DFT results

We ran r2SCAN meta-GGA on Sn on Ga's site at the As core of the perfect 60° dislocation in GaAs (F-43m) (Burgers vector 1/2⟨110⟩, line along ⟨110⟩, glide plane (111), core structure: glide set, with a 5/7 ring and a single period, one defect per 16.0 Å of line) and found that its nearest-neighbor distance of Sn at the dislocation core, charge state +1 is 2.63 Å, its Loewdin partial charge of the tin atom at the dislocation core, for overall defect charge +1 is 0.49 e, its separation between the most favourable binding site and the centre of the dislocation core in charge state +1 is 3.8 Å and its excess Voronoi cell volume in the defect-free core at its preferred segregation site (charge state +1) is 10.9 %.